## low-density amorphous InGaZnO4 (4.75 g/cm³), O atom (bonded to 3 Ga at 1.84 to 1.96 Å), no defects, quench #6
HSE06 on r2SCAN geometries results
remark: such values missed their lab check; a learned potential made the glass
oxygen-17 quadrupolar coupling C_Q: 5.41 MHz